Task: estimate the DFT (r2SCAN) result for polar orthorhombic (Pca21) Hf0.5Zr0.5O2 with Ba on 6.25% of the cation sites and compensating vacancies on 3.12% of the O sites (clamped to the polar phase's (111) plane at +2% biaxial strain, in its own lowest orientation, one quasi-random Hf15Zr15Ba2O62 cell) (remark: not checked against measurements; the best-oriented polar phase is strongly distorted).
Answer: shortest axis of the pseudocubic unit cell 5.102 Å, intermediate axis length of the pseudocubic unit cell 5.174 Å and longest pseudocubic lattice parameter 5.309 Å

Q: What does PBEsol at r²SCAN's lattice give for interstitial H in zinc-blende ZnSe in F-43m (charge -1, C2v symmetry, local vibrational mode: the 2nd highest of 3) (remark: the structure may be metastable in r2SCAN)?
A: The vibrational wavenumber in the harmonic approximation using a cell with 64 sites and a single k point is 1022 cm^-1.

Q: What does r²SCAN+rVV10 give for a free-standing (100) film of 6 cation layers cut from polar orthorhombic (Pca21) ZrO2 (polar axis c, 1×2 cell, bare, doped with 1 Y for Zr and 1 interstitial H per 51 Å² cell, dopants in the outermost cation layer) (remark: this method missed its lab check; the doped film is only metastable; the doped film is only metastable with the dopants in the middle)?
A: The energy of segregation from the film centre (negative if exothermic) is -1.544 eV per Y.

Task: estimate the DFT (PBEsol) result for the band of the C-C stretch of CH3 bonded to C (mixed with the N-C stretch of CH2 bonded to C and N; Si-N stretch of N bonded to two C and Si; the lower in wavenumber of 2 such; one mode per cell) at the reacting site after the step Si-H* + Hf(NEtMe)4 → Si-NEtMe* + HfH(NEtMe)3 on H-passivated Si(100)-2×1 surface made up of H–Si–Si–H dimers (cell area 1.2 nm²) (remark: the product may have lower forms).
Answer: mean length of the bonds involved in the stretch 1.519 Å

Q: What does r²SCAN+rVV10 give for the reaction AlMe3 → AlMe2* + Me* (dissociative adsorption) on bare siloxane-terminated α-quartz SiO2(0001) (1.44 nm² supercell) (remark: another bond may react more easily; may be largely strain)?
A: The ZPE correction to the reaction energy, separated reactants to product is 0.14 eV.

Task: estimate the DFT (LDA) result for polar orthorhombic (Pca21) ZrO2 with La on 6.25% of the cation sites and F on 3.12% of the anion sites (stress-free, one quasi-random Zr30La2O62F2 cell, uniform polarization reversal through the tetragonal structure) (remark: the same calculation in r2SCAN+rVV10 missed its lab check; real films switch at far lower fields).
Answer: forward intrinsic coercive field (maximum-slope estimate from the switching path) 7.5 MV/cm and intrinsic coercive field for backward switching, from the steepest slope of the energy path 7.1 MV/cm

Task: estimate the DFT (r2SCAN) result for V_O + N near the interface of amorphous SiO2 on beta-Ga2O3(-201) (β-Ga2O3, d = 1.0 Å from interface 1) (remark: one site in one model; a metastable level in HSE06; the passivant doesn't stay bonded at the defect; the defect moves or rebonds away from this site; includes a wider rearrangement of the stack; the same calculation in HSE06 missed its lab check).
Answer: charge transition level (CTL) +4/+3 with the β-Ga2O3 VBM set to zero 1.21 eV

Q: What does HSE06-D3(BJ)//r²SCAN+rVV10 give for the reaction TaCl5 → TaCl4* + Cl* (dissociative adsorption) on bare m-HfO2(-111) (1.31 nm² supercell) (remark: not checked against measurements)?
A: The reactant E_ad (negative for exothermic adsorption) is -3.78 eV, the reaction energy ΔE (separated reactants → product) is -4.06 eV and the reaction energy from separated reactants to product at the most stable site found is -4.21 eV.

Q: What does DFT (PBEsol) give for a random distribution of Rh on the Ni sublattice of NiAl in Pm-3m (c = 2.8/100 per lattice site, or 6% relative to Ni sites only)?
A: The typical nearest-neighbor distance d(Rh–Rh) is 4.51 Å, the typical separation of Rh from its nearest Ni neighbour is 2.85 Å, the typical separation of Rh from its nearest Al neighbour is 2.51 Å, the typical nearest-neighbor distance d(Ni–Ni) is 2.85 Å, the typical separation of Ni from its nearest Al neighbour is 2.47 Å and the typical nearest-neighbor distance d(Al–Al) is 2.84 Å.

Q: What does DFT (r2SCAN) give for H interstitial near the GeO2–Ge(110) interface (depth of 4.8 Å in amorphous GeO2 from interface 2, 1 O neighbor(s) in charge state +1, 1 O neighbor(s) in charge state -1) (remark: one site in one model; the H stays a proton, with its electrons on the stack's own atoms; its depth differs with its charge; the same calculation in HSE06 missed its lab check)?
A: The U_eff (q = 0) is -0.83 eV.

Q: What does ωB97M-V/SMD//B3LYP-D4 give for the second transition state in the aqueous cleavage of the Si-C bond of Si(OH)3-C6H5 (a cluster model of a low-k film, as made or after a plasma) by F⁻ (3 further explicit waters, etchant at 1 mol/L, associative path; at this point: Si-C breaks and 2 H transfers)?
A: The Wiberg index of the scissile Si–C bond to the leaving group is 0.20, the charge of the central Si in Knizia's intrinsic atomic orbital scheme is 1.92 e and the leaving C atom charge (IAO) is -0.45 e.

Task: estimate the harmonic transition-state theory on optB88-vdW//rev-vdW-DF2 result for the reaction Ru(CH2CHCHCH2)(PhEt)* + O* → Ru(CH2CHCHCH)(PhEt)* + OH* on Ru(10-11) (PhEt: ethylbenzene) (remark: the same calculation in rev-vdW-DF2 missed its lab check on barriers; an adsorbate's ring lies on the surface, and has nearly left its metal).
Answer: log10(k_f/s⁻¹) at 200 °C, per site at unit coverages -2.3, log10(k_f/s⁻¹) at 300 °C, per site at unit coverages 0.5 and log10(k_f/s⁻¹) at 400 °C, per site at unit coverages 2.4

Q: What does r²SCAN-D4/SMD//B3LYP-D4 give for the aqueous cleavage of the Si-O bond of Si(C(CH3)3)(CH3)2-OSiH3 (a cluster model of a silylated oxide or low-k film) by H3PO4 (direct mechanism with no adduct intermediate, 3 additional explicit waters, etchant concentration 1 mol/L) (remark: this method missed its lab check; the change with temperature is unreliable)?
A: The log10 of the per-bond transition state theory rate in s⁻¹ at 80 °C in 1 M etchant is -8.3 and the log10 of the per-bond transition state theory rate in s⁻¹ at 160 °C in 1 M etchant is -6.1.

Q: What does r²SCAN+rVV10 give for tetragonal Hf0.5Zr0.5O2 (P42/nmc) whose cation sites are 12.5% Gd and 6.25% Si and whose O sites are 3.12% vacant for charge compensation (unstressed, disorder represented by a single Hf13Zr13Gd4Si2O62 quasirandom cell) (remark: not checked against measurements; the tetragonal cell is distorted, and is tetragonal only on average)?
A: The B_H is 208 GPa and the shear modulus (Voigt–Reuss–Hill average) is 69 GPa.

Task: estimate the rev-vdW-DF2//r²SCAN+rVV10 result for the reaction Zr(NMe2)2* + F* + Ga(NMe2)3(g) → Zr(NMe2)3* + GaF(NMe2)2(g) at the added Zr atom (originally bonded to 6 F) on (100) surface of β-ZrF4 with one ZrF4 unit added (1.54 nm² surface cell) (remark: not checked against measurements; a state may be metastable).
Answer: reaction energy of ligand uptake -0.25 eV

Q: What does hybrid DFT (HSE06) give for an O vacancy with added 2 H near the interface of nitrided SiO2 on the polar faces of 4H-SiC (nitrided SiO2/4H-SiC(000-1) C-face interface 2, 0.6 Å into the amorphous SiO2) (remark: one site in one model; its depth differs with its charge)?
A: The net spin magnetic moment in charge state 0 is 0.00 μB.

Task: estimate the r²SCAN on r²SCAN+rVV10 geometries result for a Cl atom (bonded to Al of the surface) of the adsorbed product of the step SiCl4 → SiCl3* + Cl* on Al(111) (clean surface) (θ = 0.91 nm⁻²) (remark: the product may have lower forms).
Answer: Cl Bader charge (ground state) -0.82 e, Bader charge of Cl with the core hole (hole charge included) -0.09 e and Bader electrons gained by the adsorbate upon core-hole creation (overestimates the charge transfer) 0.35

Task: estimate the DFT (r2SCAN) result for the Au_Ge defect in alpha-Ge (at the measured lattice, charge +1, atom: Au with 4 Ge at 2.41 to 2.48 Å, part of the defect) (remark: the ground state's spin is unsure).
Answer: net Bader charge on Au in the ground state -0.63 e

Task: estimate the harmonic transition-state theory on rev-vdW-DF2 result for splitting of CH3C(O)2CHC(C)O* into co-products CH3C(O)O* and CHC(C)O* on the (100) face of iridium (remark: this method missed its lab check on barriers).
Answer: log10(k_1/s⁻¹), forward step, T = 200 °C 5.2, log10(k_1/s⁻¹), forward step, T = 300 °C 6.8, log10(k_1/s⁻¹), forward step, T = 400 °C 7.8 and log10 of the reverse reaction rate per site in s⁻¹ at unit coverages and 300 °C -1.2

Q: What does DD-PBE0 on HSE06 geometries give for the Ta_Zr-C_O complex in monoclinic ZrO2 in P21/c (charge 0, spin 1/2, on the O site with 4 Zr at a mean 2.21 Å, about C1 symmetry, nucleus: Ta with 6 O at 1.95 to 2.28 Å and 1 C at 2.04 Å, part of the defect, 2.04 Å from the atom with the most spin) (remark: transition-metal guests' couplings missed their lab check; this charge is never the stable one; the isotropic part lacks core polarization)?
A: The axial component b of the ¹⁸¹Ta hyperfine tensor (A∥ = A_iso + 2b) is 3.33 MHz.

Task: estimate the r²SCAN + Landauer transport result for RuAl (CsCl-type) Σ7(321)[-111] STGB with Cu substituted for Al (solute coverage 3.0 atoms/nm²) (remark: this method missed its lab check on pure metals' clean boundaries; may not be converged).
Answer: change in specific resistance relative to the clean grain boundary -0.060 fΩ m², RA 1.06 fΩ m², R̄ 59.3 % and Landauer–Büttiker conductance per unit area 0.5575 ×10¹⁵ S/m²

Q: What does hybrid DFT (HSE06) give for Zr diffusing interstitially in α-quartz GeO2 (path: the lowest for long-range travel along one line, charge +2) (remark: not checked against measurements)?
A: The migration barrier is 2.51 eV, the activation volume for migration (positive when the barrier increases with pressure) is 4.3 Å3, the strain derivative of the migration barrier for biaxial strain in the (001) plane (tensile positive) is 18 meV/%, the lower limit over orientations of the slope of hopping barrier versus tensile strain, uniaxial loading along [100] is -19 meV/% and the upper limit over orientations of the slope of hopping barrier versus tensile strain, uniaxial loading along [100] is 28 meV/%.

Task: estimate the PBEsol ΔSCF on r²SCAN+rVV10 geometries result for a W atom (in C4O4W; bonded to 4 C, and to 3 Co of the surface) of the adsorbed product of the step W(CO)5* → W(CO)4* + CO* (earlier: W(CO)6 dissociates at its bond to CO) on Co(0001) (clean surface) (θ = 1.19 nm⁻²) (remark: its lab check passed, but had no case like this; its calibration, in a metal, may not carry over; the product may have lower forms; less sure for a transition metal in a compound).
Answer: W 4f7/2 core-level binding energy relative to E_F (calibrated against one experimental peak) 30.79 eV

Task: estimate the ωB97M-V//ωB97X-D3(BJ) result for the gas-phase dissociation CrO2(OiPr)2⁺ → CrO(OiPr)2 + O⁺ (remark: not checked against measurements; the double hybrid and the other functionals disagree; the ion is at best metastable).
Answer: 0 K dissociation energy 8.29 eV

Q: What does RPBE ΔSCF on r²SCAN+rVV10 geometries give for a C atom (in C2H6FSi; bonded to 3 H and Si, and to Mo of the surface) of reacted SiMe3F (split into C2H6FSi (on Mo) and CH3 (on Mo)) on bare Mo(110) (coverage 0.89 per nm²) (remark: not checked against measurements; other products may be lower)?
A: The core-level C 1s binding-energy shift (relative to C bonded to 3 H and Si in gaseous SiMe3F, after adding the adsorbate-free surface's work function) is -1.64 eV.

Q: What does r²SCAN+rVV10 give for a single Al atom adsorbed at a close-packed step of W(110) (remark: this method missed its lab check on barriers; the slab's magnetism may be an artefact)?
A: The upper-terrace surface diffusion activation energy, hop mechanism is 0.622 eV, the ledge diffusion barrier, hopping at the foot of the step is 0.557 eV, the energy barrier for an adatom at the upper step edge to hop down to the lower terrace is 0.978 eV and the Schwoebel barrier for hopping over the step edge (descent saddle less terrace saddle) is 0.524 eV.

Q: What does hybrid DFT (HSE06) give for the Ti_Si-P_C complex in 4H-SiC (4H polytype, charge 0, spin 1/2, on the quasi-cubic site of C and the quasi-cubic site of Si, about Cs symmetry, nucleus: Si with 4 C at 1.84 to 1.94 Å, 2.69 Å from the atom with the most spin, mean of 2 alike) (remark: not fully relaxed)?
A: The ∫(ρ↑ − ρ↓) dV over the atom's Voronoi cell is 0.021 electrons, the l = 0 projected spin population in the atom's PAW sphere is 0.002 electrons, the PAW-sphere p spin population of the atom is -0.002 electrons and the d contribution to the site's PAW-sphere spin magnetisation is 0.009 electrons.

Q: What does rev-vdW-DF2 give for Ni(cyclo[CCHCHCHCH])(NO) adsorbed on Ni-terminated δ-Ni2Si(100) (axes b < a < c) precovered with 15.3 Si per nm² (surface cell area 1.05 nm²) (remark: this method missed its lab check on clean surfaces; the surface itself rearranges; an adsorbed state may be short-lived; an adsorbate's ring lies on the surface, and has nearly left its metal; it binds differently on the clean surface)?
A: The ΔΔE_ads vs. clean surface (positive = weaker binding) is -0.68 eV.

Task: estimate the HSE06 on r²SCAN+rVV10 geometries result for phosphorus substituting for nitrogen at the 180-degree domain wall on (21-30) in wurtzite GaN (IDB* wall with one kink per 2.5 unit cells, moving by kink propagation, q = 0, wall area per defect 87 Å²) (remark: not checked against measurements).
Answer: migration barrier for the domain-wall step through the defect, easier direction 1.002 eV, domain-wall step barrier through the defect, harder direction 1.010 eV, maximum cumulative energy rise as the domain wall passes the defect, easier direction 1.309 eV, ΔE_barrier for the DW to pass the defect, overall, harder direction 1.339 eV and barrier to domain-wall motion in the defect-free reference, same wall area 1.137 eV

Task: estimate the B2GP-PLYP-D3(BJ)//ωB97X-D3(BJ) result for gaseous CrO2(OH)(OiPr) (name: hydroxo(isopropoxo)dioxochromium) (remark: not checked against measurements; the double hybrid and the other functionals disagree).
Answer: E(neutral) − E(anion) with both at the neutral equilibrium geometry 0.46 eV

Q: What does ωB97X-D3(BJ) give for the post-reaction complex of the ligand exchange In(C2H5)2(CH3) + Zn(C2H5)2 → In(C2H5)3 + Zn(C2H5)(CH3) in the gas phase (S = 0)?
A: The S − ΣS(free reactants) at 298 K, 1 bar is -191.1 J/(mol K) and the Hirshfeld charge of the first reactant fragment is -0.06 e.

Task: estimate the r²SCAN molecular dynamics result for the recoil ejection of O from the surface of bare wurtzite ZnO(10-10) (kick 25° from the outward normal at a random open azimuth to the O atom, which has 3 O-Zn bonds to the surface and is outermost, 1.34 nm² cell at 0 K) (remark: not checked against measurements).
Answer: estimated residual outward kinetic energy of O after escape, for a recoil energy of 7.89 eV 0.18 eV, estimated residual outward kinetic energy of O after escape, for a recoil energy of 8.324 eV 0.50 eV and estimated residual outward kinetic energy of O after escape, for a recoil energy of 9.986 eV 1.99 eV